Task: estimate the r²SCAN result for gallium aluminum arsenide (GaAl<sub>4</sub>As<sub>5</sub>) [Imm2].
Answer: minimum optical phonon frequency ω<sub>min</sub> at the Γ point (imaginary modes negative) 72.96 cm^-1, mean κ<sub>lat</sub> (T = 300 K) 45.94 W m⁻¹ K⁻¹ and average lattice thermal conductivity of the isotopically pure crystal at room temperature 46.41 W m⁻¹ K⁻¹

Q: What does HSE give for intermetallic YVIr<sub>2</sub>Al [I-4m2]?
A: The minimum optical phonon frequency ω<sub>min</sub> at the Γ point (imaginary modes negative) is 113.9 cm^-1.